Formula; System; Theory; Remark; Result
clean (100) surface of germanium with p(2×2) ordering of buckled dimers; Al atom (bonded to O and 2 C, and to Ge of the surface) of intact adsorbed AlMe2(OiPr), coverage 0.78 per nm²; r²SCAN+rVV10; -; "bond length d(Al-O) 1.87 angstrom; bond length d(Al-C) 1.96 angstrom; aluminum–germanium bond distance to the surface 2.59 angstrom; vertical position with respect to the top non-H surface atom prior to adsorption 2.1 angstrom"
hydroxylated α-Al2O3 (0001) facet with bridge-bonded OH at a surface concentration of 15.3/nm²; "Al atom (in C2H6AlO; bonded to O and C, and to 2 O of the surface) of the adsorbed product of the step O-AlMe2* + H2O2 → O-AlMe(OMe)* + H2O (earlier: AlMe3 monomer binds at O-H and loses Me as CH4), coverage 0.73 per nm²"; r²SCAN+rVV10; the product may have lower forms; "bond length d(Al-O) 1.76 angstrom; bond length d(Al-C) 1.97 angstrom; shortest Al–O bond length to the surface 1.77 angstrom; longest Al–O bond length to the surface 1.85 angstrom; vertical position with respect to the top non-H surface atom prior to adsorption 1.4 angstrom"